First-principles data

formula & space group & case & method & remark & ⁹¹Zr isotropic hyperfine coupling constant [MHz] \\
\hline
monoclinic ZrO2 & P21/c & F on O's site next to Nb on Zr's site, charge 0, spin 1, on the O site with 3 Zr at a mean 2.09 Å, about C1 symmetry, nucleus: Zr with 7 O at 2.06 to 2.27 Å, 3.38 Å from the atom with the most spin & PBEsol on HSE06 geometries & hardly checked against measurements for such a metal; the isotropic part is numerically unsure by about 3 MHz; the isotropic part lacks core polarization & -5.05 \\
ordered Hf$_{0.5}$Zr$_{0.5}$O$_2$ & Pc & Mg–H complex (Mg$_\text{Hf}$–H$_\text{i}$), polar orthorhombic phase, Hf and Zr in alternate (001) planes, charge 0, spin 1/2, about C1 symmetry, nucleus: Zr with 7 O at 2.02 to 2.28 Å, 2.27 Å from the atom with the most spin & PBEsol on HSE06 geometries & this charge is never the stable one; the isotropic part is numerically unsure by about 3 MHz; the isotropic part lacks core polarization & 6.71 \\